DFT results

interstitial O near the interface of amorphous HfO2 on amorphous In3GaZn2O8, 0.3 Å into the amorphous In3GaZn2O8 from interface 2, bonded to 1 Hf + 1 In + 1 O at charge 0, bonded to 2 Hf + 1 In at charge -2 by HISS (remark: one site in one model; the glass itself may hold the carrier; its depth differs with its charge; the same calculation in HSE06 missed its lab check) => Fermi level above the amorphous In₃GaZn₂O₈ VBM at which charge states 0 and -2 have equal formation energy 2.67 eV
N_O point defect close to the interface of amorphous Al₂O₃ on amorphous In₃GaZn₂O₈, 0.2 Å into the amorphous Al2O3 from interface 1, at a site bonded to 3 Al by TASK (remark: one site in one model; not converged with the cell's size; the same calculation in HSE06 missed its lab check) => Fermi level above the amorphous In₃GaZn₂O₈ VBM at which charge states +2 and +1 have equal formation energy 0.43 eV